DFT results

* amorphous SiO₂ with 4.1×10¹⁴ OH/cm², HfCl4 adsorbed on a full inhibitor layer of (3-aminopropyl)triethoxysilane (bound by APTES + H* → SiC7H18NO2* + C2H6O; 1.4 per nm²), less one molecule per cell,, 1.45 nm² of surface per supercell: transition-state theory on r2SCAN+rVV10 (remark: not checked against measurements; one patch of a glass that a learned potential made; the slab has a lower form; with estimated vibrations) Arrhenius parameter E_a of molecular desorption at 250 °C 1.76 eV, log10 of the prefactor of molecular desorption in s⁻¹ at 250 °C 17.0, lg(k_des/s⁻¹), molecular desorption, T = 150 °C -4.0, lg(k_des/s⁻¹), molecular desorption, T = 250 °C 0.0, lg(k_des/s⁻¹), molecular desorption, T = 350 °C 2.7
* hexagonal MoP (space group P-6m2), freestanding [10-10]-oriented nanowire, 0.92 nm in diameter,, 26 atoms per unit cell, composition Mo₁₃P₁₃: PBEsol on rescaled r2SCAN geometries (remark: functionals differ widely on its moments) density of states at the Fermi level 0.670 states/(eV atom)